First-principles data

Within DFT-r2SCAN, the (Si_In–V_Ga) defect complex in CuAu-I ordered In0.5Ga0.5As (ordered alloy with In and Ga on alternating (001) layers, whereas the actual alloy is largely random, charge -2, local symmetry C1) is found to have a mean bond length d_Si–As from the defect Si to its 4 nearest As atoms (64-atom host supercell, 1×1×1 k-mesh) of 2.415 Å and a total spin moment m_spin of 0 Bohr magnetons.